Formula & System & Method & Remark & Result \\
\hline
Cl substituting for Sc at the coincidence interface of Al3Sc(111) with Ti-terminated TiN(111) & one solute atom per 0.87 nm², matched at 1:4 surface cells, rotated by 0°, TiN strained by -3.4% and -3.4% & r2SCAN meta-GGA & this method missed its lab check; an idealized interface, with no sites tried inside the TiN; the conductor would break within itself first & change in ideal work of separation per segregant atom, Rice-Wang thermodynamic model, segregant on the TiN fracture surface (negative if embrittling) -2.27 eV; solute-induced change in the work of separation per unit area, with the solute left on the TiN fracture surface -0.42 J m⁻² \\
amorphous WO$_{3}$ with 4.1 × 10¹⁴ OH/cm² (model of W native oxide) & bis(cyclopentadienyl)dimethylhafnium adsorbed, cell footprint 1.46 nm² & r2SCAN+rVV10 & one patch of a glass that a learned potential made & minimum interatomic distance between C of the adsorbed molecule and H of the substrate surface 2.06 Å; net molecular charge in the adsorbed state (Bader partitioning) 0.07 e \\